Computed values

Crystal & Symmetry & Method & Result \\
\hline
orthorhombic Ca$_3$V$_2$O$_7$ & Cmc2$_1$, No. 36 & harmonic phonons in HSE06 (with PBEsol+U's Born charges) & mean phonon frequency by HSE06 345 cm⁻¹; zero-point energy by HSE06 64.2 meV per atom; lowest phonon among the waves that double the cell (negative if imaginary) by HSE06 65 cm⁻¹; top of the phonon spectrum by HSE06 823 cm⁻¹; root-mean-square displacement of O along one axis at 0 K by HSE06 0.0573 Å; mean force constant of O by HSE06 191 N/m \\
monoclinic Mg$_4$ZnO$_5$ & C2/m, No. 12 & harmonic phonons in HSE06 (as a correction to r2SCAN's) & mean phonon frequency by HSE06 373 cm⁻¹; zero-point energy by HSE06 69.4 meV per atom; lowest phonon among the waves that double the cell (negative if imaginary) by HSE06 110 cm⁻¹; top of the phonon spectrum by HSE06 690 cm⁻¹; root-mean-square displacement of O along one axis at 0 K by HSE06 0.0515 Å; mean force constant of O by HSE06 189 N/m \\
orthorhombic perovskite GdGaO$_3$ & - & harmonic phonons in HSE06 (as a correction to r2SCAN's, with PBEsol's Born charges) & mean phonon frequency by HSE06 331 cm⁻¹; zero-point energy by HSE06 61.5 meV per atom; lowest phonon among the waves that double the cell (negative if imaginary) by HSE06 71 cm⁻¹; top of the phonon spectrum by HSE06 685 cm⁻¹; root-mean-square displacement of Ga along one axis at 0 K by HSE06 0.0347 Å; mean force constant of Ga by HSE06 270.4 N/m \\
GdFeO3-type YVO$_3$ & - & harmonic phonons in HSE06 (with PBEsol+U's Born charges) & mean phonon frequency by HSE06 361 cm⁻¹; zero-point energy by HSE06 67.2 meV per atom; lowest phonon among the waves that double the cell (negative if imaginary) by HSE06 79 cm⁻¹; top of the phonon spectrum by HSE06 697 cm⁻¹; root-mean-square displacement of O along one axis at 0 K by HSE06 0.0534 Å; mean force constant of O by HSE06 200 N/m \\
chrysoberyl (BeAl$_2$O$_4$) & - & harmonic phonons in HSE06 (as a correction to r2SCAN's) & mean phonon frequency by HSE06 541.1 cm⁻¹; zero-point energy by HSE06 100.6 meV per atom; lowest phonon among the waves that double the cell (negative if imaginary) by HSE06 106 cm⁻¹; highest phonon by HSE06 1100 cm⁻¹ \\
monoclinic CaAl$_2$O$_4$ & P2$_1$/m, No. 11 & harmonic phonons in HSE06 (as a correction to r2SCAN's) & mean phonon frequency by HSE06 444.2 cm⁻¹; zero-point energy by HSE06 82.6 meV per atom; lowest phonon among the waves that double the cell (negative if imaginary) by HSE06 74 cm⁻¹; highest phonon by HSE06 849 cm⁻¹ \\
hexagonal Li$_2$O$_2$ & - & harmonic phonons in HSE06 (as a correction to r2SCAN's) & mean phonon frequency by HSE06 402 cm⁻¹; zero-point energy by HSE06 74.7 meV per atom; lowest phonon among the waves that double the cell (negative if imaginary) by HSE06 82 cm⁻¹; top of the phonon spectrum by HSE06 908 cm⁻¹; root-mean-square displacement of Li along one axis at 0 K by HSE06 0.0838 Å; mean force constant of Li by HSE06 74 N/m \\